First-principles data

Crystal, Space group, Method, Calculated energy gap including spin-orbit interaction [eV]
Sc4IrGa3, #25, r2SCAN meta-GGA, 0.00
PtGaSn, #216, r2SCAN meta-GGA, 0.00
Zr3Ti2Au3, #193, r2SCAN meta-GGA, 0.00
AgPdSbTe3, #62, r2SCAN+rVV10, 0.00
Ru4Pt3, #139, r2SCAN meta-GGA, 0.00
Ba2Pd6BiP, #59, r2SCAN meta-GGA, 0.00
Li2AmO3, #65, r2SCAN meta-GGA, 0.00
ThFe2C2, I4/mmm, r2SCAN meta-GGA, 0.00
HfPtCuAl, #216, r2SCAN meta-GGA, 0.00
TaPd12Zn3, P4/mmm, r2SCAN meta-GGA, 0.00
Ag2CuAuO4, Immm, r2SCAN+rVV10, 0.00
Sb4Te2Se, #166, r2SCAN+rVV10, 0.00
Ag12TeO7, R-3, HSE06 hybrid DFT, 0.00
Cs4TlSbCl12, #141, HSE06 hybrid DFT, 1.92
InNb3S6, #193, HSE06 hybrid DFT, 0.00
YbBe2AsP, P3m1, r2SCAN meta-GGA, 0.00
Ta5W4Rh, #123, r2SCAN meta-GGA, 0.00
Cs2Li2NbTe4, #21, r2SCAN+rVV10, 0.00
Ce4PuN5, #139, r2SCAN meta-GGA, 0.00
Mg4In3Sn2, P-1, r2SCAN meta-GGA, 0.00
Fe2CoPt8, #12, r2SCAN meta-GGA, 0.00
LaY5Sb6, C2/m, HSE06 hybrid DFT, 0.00
NiHf4S8, #12, r2SCAN meta-GGA, 0.00
V4AuGa, #65, r2SCAN meta-GGA, 0.00